DFT results

compound; symmetry; case; functional; remark; result
Mg6ZnO7; C2/m, #12; ε_biax = +1% in the (100) plane, all other strains zero; r2SCAN+D3(BJ); -; theoretical Eg (direct) 4.688 eV
iron platinum (FePt); Pm-3m, #221; -; GGA-PBEsol; "not the ground state; doubtful"; density of states within about 0.2 eV of the Fermi energy 1.381 states/eV per atom
YAgGe; P-62m, #189; ε_[11-20] = -1%, uniaxial; GGA-PBE; doubtful: the k-mesh, or the interpolation on it, may be too coarse; density of states within about 0.2 eV of the Fermi energy 0.139 states/eV per atom
Li3Cu4NbO8; C2/m, #12; uniaxially strained by +2.4% along [001], zero transverse strain; MACE-MPA-0 (machine-learned potential); -; "E_strained − E_unstrained 2.993 meV per atom; uniaxial normal stress (compression negative) 3.788 GPa"